compound, symmetry, case, functional, remark, result, measured
SnGeO4, Cmmm, "(100) surface, 6.5 Å thick film", WC, -, conduction band minimum below the vacuum level 7.2 eV, -
cubic SbNa3, Fm-3m, "(110) surface, 5.3 Å thick film", r²SCAN, -, conduction band minimum below the vacuum level 2.5 eV, "SbNa3 (hexagonal, P63/mmc): electron affinity 2.5 eV (n-type photocathode)"
GaAlO3, R3c, -, GGA-PBE, -, density ρ 5.120 g cm⁻³; average nearest-neighbor distance ⟨dNN⟩ 1.901 angstrom; lattice parameter along the a axis 4.937 angstrom; length of lattice vector c 13.34 angstrom; mean separation ⟨d⟩ between gallium and its 6 closest neighbors 2.028 angstrom, -
CsKY2Cd2N4, I-42m, -, PBE0@PBE, -, calculated Eg 1.7 eV, -
TiSn3S6Se2, Cm, "neutral vacant tin site (next to 5 S and 1 Se), 24-atom supercell, referenced to the pure elements", GGA-PBE, -, defect formation enthalpy ΔHf 1.7 eV, -
TiNbGe4, F222, "(110) surface, 4.3 Å thick film", GGA-PBEsol, -, surface energy γ 1.5 J m-2, -
B2 nickel monoaluminide, Pm-3m, -, LDA (VWN), -, calculated Eg 0.0 eV, "band gap 0 eV (CsCl structure, metallic, no gap)"
ZnNiCr4Se8, F-43m, -, RPBE, doubtful: it includes the strain energy of another functional's geometry, ΔEf -0.5 eV atom⁻¹, -
NbW2Mo, Cmm2, "(010) surface, 6.7 Å thick film", revPBE, -, work function 4.6 eV, -
Mg3Au, P63/mmc, "(0001) surface, 12.7 Å film", GGA-PBEsol, -, calculated Eg 0.0 eV, -
Al5P4As, I-4, -, PET-OMAD-S+D3(BJ) (machine-learned potential), without LO-TO splitting, highest optical phonon frequency at Γ 442 1/cm, -
Si3GeSn2, Imm2, "(100) surface, H-terminated 8.2 Å slab", GGA-PBEsol, -, E_vac − E_VBM 4.5 eV, -
W2MoSi6, C222, -, MACE-MPA-0+D3(BJ) (machine-learned potential), -, ΔEf -0.5 eV atom⁻¹, -
YScAuGa, P-43m, "substitutional titanium on the yttrium site, site fraction 1/8", PET-OMAD-S (machine-learned potential), -, substitution energy E_sub 0.8 eV, -
Ge6Si, P1, "Ga substituting for Ge (site 1 of 12), 1 in 24", GFN1-xTB (tight binding), -, calculated energy separation between the highest filled and lowest empty states 0.000 eV, -
monoclinic tungsten diphosphide, -, "(100) surface, 14.8 Å thick film", GGA-PBEsol, -, work function 4.7 eV, -